Calculations on the (110) tetragonal silver indium selenide surface (6.4 Å thick layer) with PBEsol+D3(BJ)-ATM yield a surface energy per unit area of 0.54 J m⁻².
With optB88-vdW, we obtain for a two-dimensional structure of GeSb$_2$Se$_2$Te$_2$ (space group R3m) (2 ML) (remark: doubtful) an electron affinity (EA) of 4.78 eV.
With PBEsol, we obtain for the (110) CoPtPdNi surface (space group P4mm) (7.5 Å thick layer) a surface energy per unit area of 2.32 J m⁻².
With PBE, we obtain for a neutral vacant La site (18-fold site) in Mg$_{17}$La$_2$ (space group P6$_3$/mmc) (La-rich environment, 38 atoms per supercell) a defect formation enthalpy ΔH$_f$ of 2.45 eV.
With PBEsol, we obtain for ordered InP$_{0.5}$Sb$_{0.5}$ (space group R3m) a calculated electronic gap between occupied and empty levels of 0.000 eV.
With PBE+D3(BJ), we obtain for trigonal S2Te2VW (space group P3m1, trigonal) a unit cell dimension a of 3.325 Å and a unit cell dimension c of 12.60 Å.
With B3LYP+D3(BJ)-ATM, we obtain for HfZrTi2O8 (space group Cmm2) a calculated widest DOS gap near the Fermi level E$_F$ of 4.170 eV and a calculated electronic gap between occupied and empty levels of 4.170 eV.
With PBEsol, we obtain for the (001) surface of Ta3Ge4Si2 (space group C2) (13.4 Å film) a N(E) within ~0.2 eV of E$_F$ of 0.630 states/eV per atom.
Calculations on the (010) In$_3$Al$_2$GaN$_6$ surface (space group Cm) (5.0 Å thick layer) with PBE+D3 (remark: doubtful: it includes the strain energy of another functional's geometry) yield a surface energy per unit area of 1.80 J m⁻².
With HSE06+D3(BJ), we obtain for the (11-20) surface of CdScInO4 (space group R3m) (8.7 Å film) a calculated E$_{gap}$ of 2.83 eV.
Calculations on Te substituting for Cl in a sheet of PbCl2 (12.5% Te) with PBE yield a total spin magnetic moment of the cell of 1 μ_B and a maximum site-projected spin moment of 0.409 μ_B.
Calculations on S substituting for Te (5-fold site) in a sheet of LaTe3 (1 in 24) with PBE yield an electron work function of 5.02 eV.
With r²SCAN, we obtain for a neutral vacant N site (site 5 of 6) in Y$_3$Sc$_2$AlN$_6$ (space group P3m1) (36-atom supercell, referenced to the pure elements) a defect formation enthalpy ΔH$_f$ of 3.94 eV.
With PBE, we obtain for a (001) slab of palladium (Pd) (3.9 Å thick layer) a N(E) within ~0.2 eV of E$_F$ of 2.073 states/eV per atom.
With optB88-vdW, we obtain for the (001) AuGa surface (space group Pnma) (12.9 Å thick layer) a N(E) within ~0.2 eV of E$_F$ of 0.315 states/eV per atom.
Calculations on ordered Ge$_{0.25}$Si$_{0.75}$O$_2$ (space group P3) with LAK yield a calculated E$_{gap}$ of 5.12 eV.
With PBEsol, we obtain for the (001) surface of B20 MnSi (space group P213) (6.7 Å film) an average nearest-neighbor distance of 2.325 Å, a film thickness t from the outermost nuclear positions of 5.268 Å and a closest atom–atom distance of 2.304 Å.
Calculations on W$_{14}$TaMo (space group I$\bar{4}$2m) with PBE+SOC (remark: doubtful: it includes the strain energy of another functional's geometry) yield an enthalpy of formation of 0.06 eV atom⁻¹.
Experimentally, MoC (phase not stated) has a work function of 3.8 eV. Calculations on the (11$\bar{2}$0) γ-molybdenum monocarbide surface (space group P$\bar{6}$m2) (7.2 Å thick layer) with PBEsol yield an electron work function of 4.30 eV.
Calculations on Ti$_2$Ag (space group I4/mmm) with r²SCAN yield a calculated E$_{gap}$ of 0.00 eV.
Calculations on germanium carbide (GeC) (space group P6$_3$/mmc) with HSE06@PBE yield a calculated lowest direct bandgap of 1.102 eV.
With LDA, we obtain for Li$_2$N$_2$S$_3$O$_3$ (space group C2) an average nearest-neighbor distance for oxygen atoms of 1.263 Å and an average nearest-neighbor distance for sulfur atoms of 1.663 Å.
Calculations on the (101) CuAl2-type Ta$_2$Ni surface (9.4 Å thick layer) with PBE yield a N(E) within ~0.2 eV of E$_F$ of 1.043 states/eV per atom.
With PBEsol, we obtain for the (0001) ordered Si$_{0.5}$Sn$_{0.5}$ surface (space group P$\bar{6}$m2) (H-terminated 7.0 Å slab) a valence band maximum below the vacuum level of 4.49 eV.
Calculations on vanadium dioxide(R) with vdW-DF-cx yield a N(E) within ~0.2 eV of E$_F$ of 0.509 states/eV per atom, a DOS spin polarization near E$_F$ of 93.49 % and a maximum site-projected spin moment of 1.022 μ_B.
As measured, SiO2 (amorphous) has an ionisation energy of 9.4 eV. Calculations on the (0001) α-quartz silica surface (space group P3$_2$21) (7.3 Å thick layer) with HSE06@PBE yield a valence band maximum below the vacuum level of 9.87 eV.
Calculations on a (010) slab of niobium(V) oxide (Nb$_2$O$_5$) (space group Pmmn) (6.4 Å thick layer) with PBEsol yield a surface energy per unit area of 0.75 J m⁻².
With PBEsol, we obtain for Si-site Mn in ordered Ge$_{0.8}$Si$_{0.2}$ (space group I$\bar{4}$m2) (site fraction 1/6) a total spin magnetic moment of the cell of 3 μ_B and a maximum site-projected spin moment of 3.043 μ_B.
With r²SCAN, we obtain for Ti-site Mo (site 2 of 2) in ordered Zr$_{0.2}$Ti$_{0.8}$N (space group C2/m) (site fraction 1/12) an energy of substitution of 3.04 eV.
With PBEsol, we obtain for a neutral Ga antisite on the Te site in Li$_3$SrGaTe$_4$ (space group P$\bar{4}$3m) (36-atom supercell, referenced to the pure elements) (remark: doubtful: it includes the strain energy of another functional's geometry) a defect formation enthalpy ΔH$_f$ of 2.22 eV.
With SevenNet-0 (machine-learned potential), we obtain for the (100) surface of TiMoCo2Si2 (space group Pmn21) (7.2 Å film) a surface energy per unit area of 2.11 J m⁻².
With HSE06, we obtain for a neutral Y antisite on the Sc site in YScAlN$_3$ (space group P3m1) (supercell size: 24 atoms) a calculated widest DOS gap near the Fermi level E$_F$ of 1.362 eV and a calculated electronic gap between occupied and empty levels of 1.362 eV.